crystal, symmetry, case, functional, remark, result
o-HfO₂, Pca2₁, "point defect C_O, ground-state structure at each charge state q", DD-r²SCAN, not checked against measurements, "lowest principal value of the elastic dipole (positive if it expands the crystal) (charge -2, Fermi level at the valence band top) 6.3 eV; middle principal value of the elastic dipole (positive if it expands the crystal) (charge -2, Fermi level at the valence band top) 15.4 eV; highest principal value of the elastic dipole (positive if it expands the crystal) (charge -2, Fermi level at the valence band top) 16.6 eV"
Nb on Mo's site beside an adatom of H in free-standing monolayer 2H-MoSe2, -, -, HSE06, "the same atoms are lower as another defect; such sites, shapes and spins missed their lab check", "net spin moment (charge 0) 0.0 μB; distance from the Nb atom to its nearest neighbour, H (charge 0) 1.91 Å; Bader charge of the Nb atom (charge 0) 1.46 e; distance from the H atom to its nearest neighbour, Se (charge 0) 1.64 Å; Bader charge of the H atom (charge 0) -0.07 e; net spin moment (charge -1) 1 μB"
CH₄ adsorbed on the Al-terminated RuAl(100) surface, -, -, rev-vdW-DF2, -, C-H bond length within the adsorbate 1.10 Å
"initially bare Si0.5Ge0.5(100), with buckled dimers (p(2×2)), after adsorbing 6.5 Br per nm²", -, surface area of 1.23 nm² per cell, r²SCAN+rVV10, from a provisional projection; one random arrangement of the alloy, "mean ICOHP of the intact back bonds to Ge, Si before the modification (surface Ge bonded to 1 Br of the added atoms) -4.74 eV; mean ICOHP of the intact back bonds to Ge, Si after the modification (surface Ge bonded to 1 Br of the added atoms) -5.06 eV"